Computed values

- RhF3⁻(g) → RhF2⁻(g) + F(g): ωB97M-V//ωB97X-D3(BJ) (remark: not checked against measurements; a ground state's spin is unsure) ΔE_diss(0 K) 3.61 eV
- (0001)-oriented wurtzite AlN between shorted (111)-oriented molybdenum electrodes, 8 cation layers thick, bcc Mo strained to match the film, abrupt interfaces, single domain: RPBE on r²SCAN+rVV10 geometries (remark: the same calculation in HSE06 missed its lab check; an electrode reconstructed) Schottky barrier for electrons ΦBn (P away from the contact) 2.42 eV, conduction-band offset from the electrode Fermi level (P toward the interface) 2.41 eV, EF − EV at the interface that the polarisation points away from 1.92 eV, hole Schottky barrier height with polarization pointing toward the interface 1.93 eV
- interstitial H atom close to the interface of amorphous HfO2 with single-layer WS2, 0.4 Å into the monolayer WS2 from interface 2, bonded to 1 O at charge +1, bonded to 1 Hf at charge -1: r²SCAN+rVV10 (remark: one site in one model; a metastable level in HSE06; the same calculation in HSE06 missed its lab check) defect level (0/-1) above the valence band edge of monolayer WS2 0.62 eV
- a-InGaZnO4, O atom (of a hydroxyl; neighbours Zn at 2.02 Å (which has 5 O), Zn at 2.08 Å (4 O), In at 2.39 Å (6 O); H at 0.979 Å; 0.98 Å from the defect) at interstitial H (charge +1; as a hydroxyl; nearest metals Zn at 2.4 Å, Zn at 2.5 Å, Zn at 2.5 Å, In at 2.7 Å and Ga at 2.9 Å): HSE06 on r²SCAN geometries (remark: such values missed their lab check; a learned potential made the glass) oxygen-17 quadrupolar coupling C_Q -5.21 MHz, EFG tensor asymmetry 0.19